ωB97X-D3(BJ) gives gaseous As2 (name: diarsenic) a d(As–As) of 2.063 angstrom.